Computed values

CaLa2Pt2 (P4/mbm), (100) surface, 7.9 Å film by HISS+SOC → WF 2.65 eV
ordered BiAsSe2Te0.75S0.25 (No. 6) by r²SCAN+D3(BJ) (remark: doubtful: it includes the strain energy of another functional's geometry) → formation energy from the elements -0.17 eV/atom
InMnVF6 (P312), (11-20) surface, 8.2 Å film by HSE06 → ionization energy 6.41 eV
ScAl2 (No. 194), (10-10)-oriented surface, t_film = 9.2 Å by HISS (remark: doubtful: it includes the strain energy of another functional's geometry) → γ_surf 1.44 J/m^2
Pd7Au5 (No. 12) by GGA-PBEsol → density of states N(E) averaged over approximately EF ± 0.4 eV 1.228 states/eV per atom, GH 44.51 GPa, isotropic Young's modulus in the Voigt–Reuss–Hill (VRH) scheme 123.9 GPa, νH 0.392, longitudinal sound speed in the polycrystalline material 4.034 km s⁻¹, polycrystalline transverse sound velocity 1.702 km s⁻¹
Sc3Rh4Zn (R-3m), (10-10) surface, 6.4 Å film by PET-OMat-S (machine-learned potential) → γ_surf 1.75 J/m^2
Rh4Ni5, (100)-oriented slab, film thickness ~8 Å, {110}-oriented with respect to the parent cubic axes, Co in place of the outermost Ni by GGA-PBEsol → density of states N(E) averaged over approximately EF ± 0.2 eV 1.759 states/eV per atom, spin polarization near the Fermi level -28.72 %, largest local spin magnetic moment μ_spin 2.036 μ_B
ordered CdS0.25Se0.75 (No. 31), Te_{Se} (site 1 of 2), 1 out of 12 by GGA-PBEsol → substitutional energy 0.46 eV
TiNiSi4 (No. 12), B_{i}⁰, 36-atom supercell, elemental reference states by LDA (remark: doubtful: it includes the strain energy of another functional's geometry) → formation energy 0.42 eV
Fe2Co3Ni2 (No. 160), (11-20)-oriented surface, t_film = 6.2 Å by GGA-PBEsol → WF 4.47 eV
LaB2C (No. 166), Sc_{La} (3-fold site), 1 out of 6 by GGA-PBEsol → substitutional energy 0.13 eV
La5CoSn (No. 123), Rh_{Co}, 1 out of 4 by r²SCAN → unit cell dimension a 5.009 Å, lattice constant c 8.316 Å, ⟨d⟩ from the doped site to its 8 NNs 3.038 Å, ΔV_atom/V_atom 0.864 %
CdTe (Pbca), (010) surface, 9.2 Å film by HSE06 → calculated bandgap 2.41 eV; vs observed: bulk CdTe (F-43m): band gap 1.45 eV (bulk)
Ca2LaIn9 (No. 123), Mg_{Ca}, 1 out of 4 by r²SCAN → unit cell dimension a 4.715 Å, lattice constant c 13.99 Å, ⟨d⟩ from the doped site to its 12 NNs 3.255 Å, ΔV_atom/V_atom -0.694 %
HfPd4Zn5 (No. 123) by PET-MAD-S 1.6 (machine-learned potential) (remark: without LO-TO splitting) → maximum zone-center phonon frequency (no LO-TO splitting) 200 cm-1
LaNi6Si4 (No. 187), Bi_{Si} (9-fold site), 1 out of 12 by r²SCAN → density of states N(E) averaged over approximately EF ± 0.4 eV 0.558 states/eV per atom